Si(100)-(2×1), with one OH and one H on each dimer, and every OH on the same side of the row, surface Si atom (bonded to 3 Si, and to F of the adsorbate; 2.9 Å below the adsorbate-free surface's top heavy atom) beside reacted SF4 (split into F2S (with no bond to the surface) and 2 × F (on Si)), coverage 0.85 per nm² by r2SCAN+rVV10 (remark: the surface is metastable, as it has a lower form; other products may be lower) → minimum Si–Si bond length 2.33 angstrom, length of the longest silicon–silicon bond 2.36 angstrom, r(Si_surf–F_ads) 1.63 angstrom